First-principles data

Cl as an interstitial at the interface of C54-TiSi2(111) on Si(001), 1.12×10¹⁴ per cm² | hybrid DFT (HSE06) (remark: another sort of site lies lower; a lone dopant may differ; an idealized interface; the same calculation in r2SCAN failed its lab check) | electron barrier 0.55 eV | hole barrier 0.60 eV
CaZrO₃ (001) covered by Ni (111) | r²SCAN+rVV10 with HSE06 band edges | electron barrier 2.09 eV
a-Lu₂Zr₂O₇ on SiGe | r²SCAN with hybrid band edges (remark: a learned potential made the glass; this method failed its lab check) | electron barrier 2.185 eV | hole barrier 2.782 eV
TaN (10-11) (P-6m2) contact to RbPrSe₂ (0001) | r²SCAN+rVV10 with HSE06 band edges (remark: this method failed a lab check: a barrier's change between two metals on one substrate; 4f levels left out) | electron barrier 2.38 eV | hole barrier 0.14 eV
LuSi on InAlAs2(001) | r²SCAN with HSE06 band edges (remark: this method failed its lab check) | electron barrier 0.19 eV | hole barrier 1.17 eV
Ge (111) contacted by MnSi | r²SCAN with HSE06 band edges | electron barrier 0.61 eV | hole barrier 0.05 eV
Ti dopant on the interfacial Ni site of the NiSi(100)/Si(111) contact, 1.3×10¹⁴ per cm² | hybrid DFT (HSE06) (remark: another sort of site lies lower; an idealized interface; the same calculation in r2SCAN failed its lab check) | electron barrier 0.47 eV | hole barrier 0.68 eV
In (001) contact to Sb₂Te₃ monolayer | r²SCAN+rVV10 with HSE06 band edges (remark: this method failed a lab check: a barrier's change between two contacts, against spectra) | electron barrier -0.228 eV | hole barrier 0.962 eV
Ti (0001) contact to Mg₄Ta₂O₉ (0001) | r²SCAN+rVV10 with HSE06 band edges (remark: this method failed a lab check: a barrier's change between two metals on one substrate) | electron barrier 0.33 eV | hole barrier 5.56 eV
AlTi₄N₃ (0001) contact to Ba₂ZrS₄ (001) | r²SCAN+rVV10 with HSE06 band edges (remark: this method failed a lab check: a barrier's change between two metals on one substrate) | electron barrier -1.34 eV | hole barrier 2.70 eV
a-P₀.₆Mg₀.₄O₁.₉ on 4H-SiC | r²SCAN with hybrid band edges (remark: a learned potential made the glass; this method failed a lab check: barrier for electrons) | electron barrier 3.59 eV
HfNi2Ga on O-terminated diamond(110) | r²SCAN with HSE06 band edges (remark: this method failed its lab check) | electron barrier 3.95 eV | hole barrier 1.35 eV
a-Sc₀.₆Nb₀.₄O₁.₉ on GaN | r²SCAN with hybrid band edges (remark: a learned potential made the glass; this method failed a lab check: barrier for electrons) | electron barrier 1.275 eV
V₂AlC (0001) contact to CaNb₂O₄ (010) | r²SCAN+rVV10 with HSE06 band edges (remark: this method failed a lab check: a barrier's change between two metals on one substrate) | electron barrier 2.07 eV | hole barrier 0.02 eV
GaSb (001) contacted by TiAl | r²SCAN with HSE06 band edges (remark: this method failed a lab check: a barrier's change between two contacts on one III–V crystal; this method failed a lab check: a barrier's change between two nitrides or other such compounds on Si or Ge) | electron barrier 0.28 eV | hole barrier 0.26 eV
Pm-3m VRh3(110) on P-4m2 InGaSb2(100) [zincblende (110)] | r²SCAN+rVV10 with HSE06 band edges (remark: this method failed a lab check: a barrier's change between two metals on one substrate) | electron barrier -0.02 eV | hole barrier 0.13 eV
ZnSe (110) contacted by K | r²SCAN with HSE06 band edges (remark: this method failed a lab check: a barrier's change between two contacts on one III–V crystal; this method failed a lab check: a barrier's change between two nitrides or other such compounds on Si or Ge) | electron barrier -0.17 eV | hole barrier 2.46 eV
β-Ga₂O₃ (100) contacted by IrGa | r²SCAN with HSE06 band edges (remark: this method failed its lab check) | electron barrier 0.69 eV | hole barrier 3.50 eV
LaOBr (001) covered by Ag (111) | r²SCAN+rVV10 with HSE06 band edges | electron barrier 1.32 eV
B₂O₃ (01−11) covered by Ag (111) | r²SCAN+rVV10 with HSE06 band edges | electron barrier 2.99 eV
a-Ta₀.₇Zr₀.₃O₂.₃₅ on SiGe | r²SCAN with hybrid band edges (remark: a learned potential made the glass; this method failed its lab check) | electron barrier 1.213 eV | hole barrier 3.449 eV
BeTe (001) contacted by Sc | r²SCAN with HSE06 band edges (remark: this method failed a lab check: a barrier's change between two contacts on one III–V crystal; this method failed a lab check: a barrier's change between two nitrides or other such compounds on Si or Ge) | electron barrier 0.48 eV | hole barrier 1.93 eV
6H-SiC (0001) contacted by YPt₂ | r²SCAN with HSE06 band edges (remark: this method failed its lab check) | electron barrier 1.36 eV | hole barrier 1.55 eV
Ge (110) contacted by PtSn₂ | r²SCAN with HSE06 band edges (remark: this method failed its lab check) | electron barrier 0.65 eV | hole barrier 0.01 eV